Computed values

| compound | space group | system | theory | remark | result |
|---|---|---|---|---|---|
| o-hafnium oxide | Pca21, no. 29 | Sr_Hf-Sr_Hf, lowest-energy configuration for each charge state | HSE06 | the supercell may bias an open shell's anisotropy; not checked against measurements | ε(0/-1) − E_VBM at ΔV/V = -1.5% (hydrostatic) 0.938 eV; ε(0/-1) − E_VBM at ΔV/V = +1.5% (hydrostatic) 0.920 eV; ε(0/-1) − E_VBM at -2% biaxial (001) strain 0.925 eV; ε(0/-1) − E_VBM at +2% biaxial (001) strain 0.932 eV; ε(0/-1) − E_VBM under [100] uniaxial stress at -1% strain 0.930 eV; ε(0/-1) − E_VBM under [100] uniaxial stress at +1% strain 0.921 eV |
| 4H-silicon carbide | - | Ti_Si-Mg_Si, lowest-energy configuration for each charge state | HSE06 | not checked against measurements | ε(-1/-2) − E_VBM at ΔV/V = -1.5% (hydrostatic) 1.149 eV; ε(-1/-2) − E_VBM at ΔV/V = +1.5% (hydrostatic) 1.132 eV; ε(-1/-2) − E_VBM at -2% biaxial (001) strain 1.132 eV; ε(-1/-2) − E_VBM at +2% biaxial (001) strain 1.004 eV; ε(-1/-2) − E_VBM for the lowest-energy orientation under [100] uniaxial stress at -1% strain 1.091 eV; ε(-1/-2) − E_VBM for the lowest-energy orientation under [100] uniaxial stress at +1% strain 1.121 eV |